DFT results

Formula & Space group & System & Functional & Ionization energy [eV] \\
\hline
Ag3PTe4 & Pmn21 & (100) surface, 8.7 Å film & BLYP & 4.3 \\
(010) anti-PbCl2-type Cs₂S surface & - & 13.2 Å thick film & DFT (r2SCAN) & 2.9 \\
(110) Pb₂SSe surface & P4/nmm & 12.3 Å thick film & TASK & 4.5 \\
(100) In₂Ga₂BAs₅ surface & I4̄m2 & 4.0 Å thick film & TASK & 4.8 \\